Task: estimate the r2SCAN result for the (010) surface of SrPtIn4 (Cmcm) (ending in half a plane of In over In).
Answer: isotropic surface stress f (tensile positive) 0.4 N/m

Task: estimate the r2SCAN with HSE06 band edges result for a Ti-on-Ag antisite (Ti_Ag) in Ag2Ti4O9 (C2/m) (site multiplicity 4, Wyckoff letter i, coordinates 0.02, 0, 0.38) (remark: further charges may be stable).
Answer: zero-phonon line for hole capture in charge state +2 1.67 eV, lattice relaxation energy for hole capture by the +2 charge state 0.81 eV, mean phonon energy ħω for hole capture at q = +2 70 meV, lower-bound estimate of the Huang–Rhys parameter S for hole trapping in charge state +2 11.7, classical energy barrier for hole capture by multiphonon emission at charge +2 0.22 eV and Eem (radiative h⁺ capture, initial charge +2) 0.86 eV

Task: estimate the r2SCAN with HSE06 band edges result for a P-on-Al antisite (P_Al) in ordered Ga0.5Al0.5P (R3m) (growth conditions giving the lowest defect formation energy).
Answer: energy of defect formation with the Fermi level at the gap centre 1.81 eV

Task: estimate the r2SCAN with HSE06 band edges result for a Li substitutional on Sr (Li_Sr) in ordered Sr0.75Ca0.25O (Cmmm) (at (0, 0, 0), Wyckoff 2a) (remark: further charges may be stable).
Answer: trap level Et − Ev (0/−1) 0.83 eV and trap depth Ec − Et (0/−1) 3.98 eV

Task: estimate the r2SCAN with HSE06 band edges result for Nb on Hf's site in HfTiO4 (P2/c) (remark: further charges may be stable).
Answer: zero-phonon line for hole capture in charge state 0 3.38 eV, lattice relaxation energy for hole capture by the 0 charge state 0.76 eV, mean phonon energy ħω for hole capture at q = 0 77 meV, lower-bound estimate of the Huang–Rhys parameter S for hole trapping in charge state 0 9.9, classical energy barrier for hole capture by multiphonon emission at charge 0 2.27 eV and Eem (radiative h⁺ capture, initial charge 0) 2.62 eV

Task: estimate the HSE06 result for interstitial S in chalcostibite CuSbS2 (Pnma) (remark: further charges may be stable).
Answer: trap level Et − Ev (0/−2) 1.02 eV and trap depth Ec − Et (0/−2) 0.60 eV

Task: estimate the PBE0 result for a B substitutional on Be (B_Be) in bromellite (beryllium oxide).
Answer: metastable trap level Et − Ev (−1/−2) 9.22 eV and metastable trap level Et − Ev (−2/−3) 8.36 eV

Task: estimate the HSE06 result for the (110) surface of SrCaSn2O6 (Pmn21) (ending in Sr (out of SrO) over O, O (out of SrO) and O, from the bulk band edges).
Answer: electron affinity (EA) 3.45 eV

Task: estimate the r2SCAN result for a (001)-oriented surface of mooihoekite (Cu9Fe9S16) (top layer Cu3Fe (out of Cu5Fe3), then 8 S).
Answer: work function 4.96 eV

Task: estimate the r2SCAN result for a (100)-oriented surface of Fe11Si (Cmmm) (top layer Fe11Si, then Fe11Si).
Answer: surface formation energy 2.46 J/m2

Task: estimate the r2SCAN result for a S–S defect pair (S_P–S_P) in gallium phosphide.
Answer: lowest energy found relative to the nearest-neighbour configuration for defects 5.45 Å apart in charge state +2 -0.10 eV

Task: estimate the r2SCAN+rVV10 result for cadmium phosphorus triselenide (R-3).
Answer: layer exfoliation energy 16.4 meV/Å², exfoliation energy per atom 60 meV per atom, monolayer ionization energy 5.89 eV and monolayer electron affinity 4.04 eV

Task: estimate the HSE06 result for a Ga–vacancy defect pair (Ga_Sb–V_Sb) in gallium antimonide (remark: Ga_Sb–v_Sb can rearrange into a lower defect).
Answer: net spin moment at charge -1 0 Bohr magnetons

Task: estimate the r2SCAN+rVV10 result for a (100)-oriented surface of LaYSe3 (Pnma) (top layer Se, then Se and La, from the bulk band edges).
Answer: ionisation energy 6.07 eV

Q: What does DD-RSH-CAM give for a Pd substitutional on Sn (Pd_Sn) in rutile tin dioxide (P42/mnm)?
A: The emission linewidth at room temperature for electron capture by the +1 charge state is 0.65 eV.

Q: What does HSE06 give for a (-111)-oriented surface of calcium carbonate (P-1) (top layer 2 O, then O, from the bulk band edges)?
A: The electron affinity (EA) is 0.27 eV.